| Crystal | System | Method | Remark | Reaction threshold energy from thermochemistry at 0 K [eV] |
|---|---|---|---|---|
| electron-attachment-induced cleavage of vapor-phase CrF₂ into neutral CrF and the atomic fluorine anion | - | CCSD(T)//ωB97X-D3(BJ) | not checked against measurements | 1.94 |
| CFClI + Cl⁺ + 2e⁻ channel in the electron ionization of gas-phase CFCl₂I | - | PBE0-D3(BJ)//ωB97X-D3(BJ) | - | 16.03 |
| gas-phase ion-pair formation e⁻ + SnH2(iPr) → SnH2⁻ + iPr⁺ + e⁻ | - | ωB97M-V//ωB97X-D3(BJ) | not checked against measurements | 7.49 |
| the gas-phase dissociative ionization e⁻ + W(PH3) → W + PH3⁺ + 2 e⁻ | - | CCSD(T)//ωB97X-D3(BJ) | not checked against measurements; includes a large, rough spin-orbit shift; a ground state's spin is unsure; the neutral has a lower form | 10.68 |
| gas-phase dissociative ionization e⁻ + SiH2Ph → SiHPh⁺ + H + 2 e⁻ | - | B2GP-PLYP-D3(BJ)//ωB97X-D3(BJ) | not checked against measurements | 10.49 |
| gas-phase dissociative attachment (e + IrH(CO) → CO + IrH⁻) | - | r²SCAN-D4//ωB97X-D3(BJ) | not checked against measurements | 1.51 |
| e + CHBr₃ → Br + CHBr₂+ + 2e (dissociative ionization, gas phase) | - | B2GP-PLYP-D3(BJ)//ωB97X-D3(BJ) | this method's mean absolute error is over its lab check's limit | 10.53 |
| formation of the TiF₂⁺/OH⁻ ion pair in electron collisions with free TiF₂(OH) molecules | - | CCSD(T)//ωB97X-D3(BJ) | not checked against measurements | 11.45 |
| the gas-phase dissociative ionization e⁻ + C2HCl3 → CCl2CCl⁺ + H + 2 e⁻ | parent molecule: trichloroethylene | PBE0-D3(BJ)//ωB97X-D3(BJ) | - | 13.32 |
| the gas-phase dissociative electron attachment e⁻ + PCl2(OtBu) → PCl2 + OtBu⁻ | - | ωB97M-V//ωB97X-D3(BJ) | not checked against measurements | 1.95 |
| gas-phase dissociative electron attachment e⁻ + HfCp(NMe2)3 → HfCp(NMe2)2⁻ + NMe2 | - | B2GP-PLYP-D3(BJ)//ωB97X-D3(BJ) | not checked against measurements | 3.88 |
| gas-phase dissociative electron attachment e⁻ + HfH(iPr)3 → Hf(iPr)3⁻ + H | - | B2GP-PLYP-D3(BJ)//ωB97X-D3(BJ) | not checked against measurements | 3.03 |
| gas-phase dissociative electron attachment e⁻ + SiF3(Me-amd) → SiF3 + Me-amd⁻ | Me-amd: N,N'-dimethylacetamidinato | B2GP-PLYP-D3(BJ)//ωB97X-D3(BJ) | not checked against measurements | 3.00 |
| electron-induced fragmentation of gas-phase PH into H⁺, a neutral phosphorus atom and 2 outgoing electrons | - | r²SCAN-D4//ωB97X-D3(BJ) | not checked against measurements | 16.71 |
| gas-phase ion-pair formation e⁻ + GaMe2(OAc) → GaMe(OAc)⁺ + CH3⁻ + e⁻ | - | B2GP-PLYP-D3(BJ)//ωB97X-D3(BJ) | not checked against measurements | 9.65 |
| gas-phase dissociative ionization e⁻ + WF6(NMe3) → WF5(NMe3)⁺ + F + 2 e⁻ | - | ωB97M-V//ωB97X-D3(BJ) | not checked against measurements | 11.59 |
| PbH₂ + H⁺ + 2e⁻ channel in the electron ionization of gas-phase PbH₃ | - | PBE0-D3(BJ)//ωB97X-D3(BJ) | not checked against measurements | 14.97 |
| the gas-phase dissociative electron attachment e⁻ + AlMe2(NMe2) → AlMe(NMe2)⁻ + CH3 | - | PBE0-D3(BJ)//ωB97X-D3(BJ) | not checked against measurements | 2.52 |
| gas-phase dissociative ionization e⁻ + MgHEt → MgH + C2H5⁺ + 2 e⁻ | - | r²SCAN-D4//ωB97X-D3(BJ) | not checked against measurements | 10.37 |
| gas-phase CO⁺ formation via e⁻ + IrI(CO) → IrI + CO⁺ + 2e⁻ | - | ωB97M-V//ωB97X-D3(BJ) | not checked against measurements; a ground state's spin is unsure | 16.46 |
| gas-phase dissociative electron attachment e⁻ + B(OEt) → B⁻ + OEt | - | r²SCAN-D4//ωB97X-D3(BJ) | not checked against measurements; a structure keeps a stray imaginary mode | 5.45 |
| gas-phase dissociative ionization e⁻ + Zn(allyl)Cl → Zn(allyl)⁺ + Cl + 2 e⁻ | - | CCSD(T)//ωB97X-D3(BJ) | not checked against measurements | 11.58 |
| the gas-phase dissociative ionization e⁻ + CF3CF2CH3 → CH3CF2CF2 + F⁺ + 2 e⁻ | parent molecule: 1,1,1,2,2-pentafluoropropane | CCSD(T)//ωB97X-D3(BJ) | - | 22.74 |
| gas-phase dissociative ionization e⁻ + Te(NMe2) → Te + NMe2⁺ + 2 e⁻ | - | r²SCAN-D4//ωB97X-D3(BJ) | not checked against measurements; a ground state's spin is unsure; the ion is taken intact, though it has a lower isomer | 10.40 |
| CdH(g) + e⁻ → Cd(g) + H⁻(g) | - | PBE0-D3(BJ)//ωB97X-D3(BJ) | not checked against measurements | 0.18 |
| reaction GeHF₃(g) + e⁻ → GeF₃⁺(g) + H⁻(g) + e⁻ | - | CCSD(T)//ωB97X-D3(BJ) | not checked against measurements | 13.03 |
| gas-phase dissociative electron attachment e⁻ + CuCl(NCMe) → CuCl⁻ + MeCN | NCMe: acetonitrile | B2GP-PLYP-D3(BJ)//ωB97X-D3(BJ) | not checked against measurements | 0.57 |
| gas-phase dissociative ionization e⁻ + ZnEt(CF3) → Zn(CF3)⁺ + C2H5 + 2 e⁻ | - | ωB97M-V//ωB97X-D3(BJ) | not checked against measurements | 11.11 |
| electron-attachment-induced fragmentation of vapor-phase PtBr(CO)₂ into Pt(CO)₂⁻ and neutral Br | - | r²SCAN-D4//ωB97X-D3(BJ) | not checked against measurements | 0.68 |
| gas-phase dissociative electron attachment e⁻ + Ti(NMe2)3 → Ti(NMe2)2 + NMe2⁻ | - | B2GP-PLYP-D3(BJ)//ωB97X-D3(BJ) | not checked against measurements | 3.20 |
| gas-phase dissociative ionization e⁻ + PhPO3H2 → C6H6O3P (SMILES [O]P(=O)(O)c1ccccc1) + H⁺ + 2 e⁻ | parent molecule: phenylphosphonic acid | PBE0-D3(BJ)//ωB97X-D3(BJ) | not checked against measurements | 18.22 |
| gas-phase CO⁺ formation via e⁻ + MoBr(CO) → MoBr + CO⁺ + 2e⁻ | - | PBE0-D3(BJ)//ωB97X-D3(BJ) | not checked against measurements | 15.52 |